DFT results

wurtzite AlN with Mg on 8.33% of the cation sites and V on 4.17% of the cation sites, stress-free, one quasi-random Al42Mg4V2N48 cell, uniform polarization reversal through the layered hexagonal structure by r2SCAN (remark: not checked against measurements) → switching barrier 185.6 meV per formula unit, energy of the reversed state relative to the start, with the dopants left in place 4.6 meV per formula unit, spontaneous polarization (half the charge switched along c) 131.4 μC/cm²
IrSi in Pnma, Ni migration by the vacancy mechanism, on Ir's site, paired with a vacancy of Ir, axes b < a < c, rich limits set by the pure elements or spontaneous vacancies, ignoring other compounds by r2SCAN (remark: this method missed its lab check; an upper bound; diffusion in real samples may be far faster) → activation energy of diffusion with equilibrium vacancies (Ir-rich) 4.84 eV, activation energy of diffusion with equilibrium vacancies (Si-rich) 3.37 eV
GaN in #186, Na interstitial at a threading edge dislocation, Burgers vector 1/3⟨11-20⟩, line along [0001], glide plane (1-100), core structure: 8 ring, one defect per 10.4 Å of line by HSE06 on r2SCAN geometries (remark: the same calculation in r2SCAN missed its lab check in Si; the clean core has a lower form, which was corrected for; the core shifts or is rebuilt, so it depends on the defects' spacing) → binding energy to the dislocation (positive if they attract, charge +1) 3.87 eV
amorphous In-Zn oxide (In:Zn = 1:5), Zn atom (bonded to 4 O; 3.07 Å from the defect) at interstitial H (charge -1; as H on metal; nearest metals Zn at 1.7 Å, Zn at 1.8 Å, Zn at 2.2 Å, Zn at 2.7 Å and Zn at 2.7 Å) by r2SCAN (remark: such values missed their lab check; a learned potential made the glass; usually not the lowest form at this charge) → quadrupole coupling C_Q of ⁶⁷Zn -6.5 MHz, field-gradient asymmetry η 0.82
the reaction EtCpH* → (EtCp)* + H* on Ni/Si-terminated NiSi(111) precovered with 1.9 (EtCp) per nm², 1.54 nm² cell, EtCpH: 1-ethylcyclopentadiene by harmonic transition-state theory on rev-vdW-DF2 (remark: this method missed its lab check on clean surfaces' barriers; any barrier to entering the layer is left out) → log10 of the reaction probability per collision from the gas (300 °C, if the layer doesn't block it) 0.0
a-InGaZnO (In:Ga:Zn = 1:3:6), H atom (neighbours Ga at 1.59 Å (which has 3 O), Zn at 1.72 Å (4 O); nearest O at 2.29 and 2.48 Å) at an O vacancy with one H 4.0 Å away (charge 0; as H on metal; the missing O was bonded to 1 Ga and 3 Zn; the metals nearest to the vacant site are Zn at 1.6 Å, Zn at 1.7 Å, Zn at 1.8 Å, Zn at 3.5 Å and Zn at 3.5 Å) by r2SCAN (remark: not checked against measurements; a learned potential made the glass; this form is never the stable one in HSE06) → isotropic ¹H hyperfine coupling 17.7 MHz, principal ¹H hyperfine value (smallest in size) 16.2 MHz, principal ¹H hyperfine value (middle in size) 16.4 MHz, principal ¹H hyperfine value (largest in size) 20.3 MHz
monoclinic HfO2 in #14, (Zr_Hf–Cu_i) defect complex, in its lowest form at each charge by r2SCAN (remark: not checked against measurements) → transition level above valence band (+2/+1) 1.71 eV, pressure coefficient of the transition level's height above the valence band (+2/+1) -6 meV/GPa, pressure coefficient of the transition level's depth below the conduction band (+2/+1) 12 meV/GPa
MgZnO2 (Pmc21) with Ga on 12.5% of the Zn sites (2.6×10²¹ cm⁻³), ordered alloy, periodic array of neutral dopants, at the undoped r2SCAN lattice by r2SCAN (remark: the same calculation in HSE06 missed its lab check) → change from spin-orbit coupling in the optical effective mass (undoped host with as many electrons in rigid bands) 0.0 %